DFT results

Nb-Cr compound Nb6Cr (space group C2/m, #12), uniaxial [100] strain of +0.5%
functional: SevenNet-l3i5 (machine-learned potential)
ΔE vs. the undeformed cell: 0.086 meV per atom
applied uniaxial stress (σ > 0 for tension): 0.299 GPa

Ca2SSe (space group P4/mmm, #123), under biaxial strain of +1.5% in the (001) plane, other dimensions fixed
functional: DFT-r2SCAN
ΔE vs. the undeformed cell: 4.556 meV per atom
mean in-plane stress (negative in compression): 2.004 GPa

Ti3NiPd2Ge3 (titanium nickel palladium germanide) (space group Amm2, #38), uniaxial [100] strain of +1.5%
functional: MACE-MPA-0 (machine-learned potential)
ΔE vs. the undeformed cell: 1.223 meV per atom
applied uniaxial stress (σ > 0 for tension): 1.759 GPa

B3P2Sb (space group P3m1, #156), (0001) biaxial strain, ε = -1.5%
functional: PET-OMat-S (machine-learned potential)
ΔE vs. the undeformed cell: 6.394 meV per atom
mean in-plane stress (negative in compression): -5.022 GPa

BeO (beryllium oxide) (space group I4/m, #87), (001) biaxial strain, ε = +4.5%
functional: DFT-PBEsol
ΔE vs. the undeformed cell: 35.01 meV per atom
mean in-plane stress (negative in compression): 14.79 GPa

W-Ru-Ni compound W2RuNi (space group Pmm2, #25), +2% [001] uniaxial strain, lateral dimensions fixed
functional: PET-OMat-S (machine-learned potential)
ΔE vs. the undeformed cell: 6.872 meV per atom
applied uniaxial stress (σ > 0 for tension): 7.596 GPa

BaPbI (barium lead iodide) (space group R-3m, #166), uniaxial [11-20] strain of +1%
functional: rev-vdW-DF2
ΔE vs. the undeformed cell: 0.290 meV per atom
applied uniaxial stress (σ > 0 for tension): 0.203 GPa

MgZn2S2Se (space group I-4m2, #119), [110]–[001] shear strain: +1.5%
functional: DFT (LDA)
ΔE vs. the undeformed cell: 0.477 meV per atom
shear stress component: 0.496 GPa

Mg2Zn3Te5 (magnesium zinc telluride) (space group I-4m2, #119), uniaxial [110] strain of +0.75%
functional: DFT-PBEsol
ΔE vs. the undeformed cell: 0.161 meV per atom
applied uniaxial stress (σ > 0 for tension): 0.232 GPa

CaSbO2Cl (space group P21/m, #11), under biaxial strain of +2% in the (001) plane, other dimensions fixed
functional: DFT-PBEsol
ΔE vs. the undeformed cell: 5.203 meV per atom
mean in-plane stress (negative in compression): 2.134 GPa

W-Pd-Ag compound WPd2Ag (space group P4/mmm, #123), (001) biaxial strain, ε = +1.5%
functional: EAM (force field)
ΔE vs. the undeformed cell: 2.486 meV per atom
mean in-plane stress (negative in compression): 1.518 GPa

SnPbGe2Si8 (space group P1, #1), under biaxial strain of +2.4% in the (010) plane, other dimensions fixed
functional: DFT-PBEsol
ΔE vs. the undeformed cell: 14.25 meV per atom
mean in-plane stress (negative in compression): 3.965 GPa

InAl4P4Sb (space group R3m, #160), uniaxial [11-20] strain of +1.5%
functional: DFT-PBEsol
ΔE vs. the undeformed cell: 1.614 meV per atom
applied uniaxial stress (σ > 0 for tension): 1.493 GPa

AlB2N3 (space group P3m1, #156), under biaxial strain of +2% in the (11-20) plane, other dimensions fixed
functional: PET-OMAD-S (machine-learned potential)
ΔE vs. the undeformed cell: 13.16 meV per atom
mean in-plane stress (negative in compression): 13.65 GPa

geikielite (magnesium titanate), (11-20) biaxial strain, ε = +1%
functional: BEEF-vdW
ΔE vs. the undeformed cell: 1.680 meV per atom
mean in-plane stress (negative in compression): 2.796 GPa

ZrNi6Al (space group P4/mmm), -1.5% biaxial strain in the (110) plane
functional: EAM (force field)
ΔE vs. the undeformed cell: 4.009 meV per atom
mean in-plane stress (negative in compression): -3.524 GPa

Al8P5Sb3 (space group Pm), +0.75% biaxial strain in the (010) plane
functional: DFT-PBEsol
ΔE vs. the undeformed cell: 1.151 meV per atom
mean in-plane stress (negative in compression): 1.051 GPa

B3 zinc oxide, -2.4% [110] uniaxial strain, lateral dimensions fixed
functional: CHGNet 0.3.0 (machine-learned potential)
ΔE vs. the undeformed cell: 3.955 meV per atom
applied uniaxial stress (σ > 0 for tension): -4.360 GPa

ZrSi2C3 (space group Imm2, #44), +3% [010] uniaxial strain, lateral dimensions fixed
functional: AM05
ΔE vs. the undeformed cell: 10.69 meV per atom
applied uniaxial stress (σ > 0 for tension): 9.571 GPa

AgZnVO4 (silver zinc vanadium oxide) (space group I-4, #82), (100) biaxial strain, ε = -0.8%
functional: DFT-r2SCAN
ΔE vs. the undeformed cell: 0.404 meV per atom
mean in-plane stress (negative in compression): -0.532 GPa

beta-cristobalite silica (space group I-42d, #122), uniaxial [100] strain of +2%
functional: mBEEF
ΔE vs. the undeformed cell: 0.949 meV per atom
applied uniaxial stress (σ > 0 for tension): 1.486 GPa

Ba2CaWO6 (barium calcium tungstate) (space group C2/m, #12), uniaxial [001] strain of -2%
functional: rev-vdW-DF2
ΔE vs. the undeformed cell: 3.423 meV per atom
applied uniaxial stress (σ > 0 for tension): -3.646 GPa

Mg2SSe (space group R-3m, #166), under biaxial strain of +1% in the (0001) plane, other dimensions fixed
functional: DFT-r2SCAN
ΔE vs. the undeformed cell: 2.035 meV per atom
mean in-plane stress (negative in compression): 1.755 GPa

Sr2CoZnO2Se2 (space group P3m1, #156), uniaxial [11-20] strain of -1%
functional: DFT-PBEsol
remark: not the ground state
ΔE vs. the undeformed cell: 0.443 meV per atom
applied uniaxial stress (σ > 0 for tension): -0.763 GPa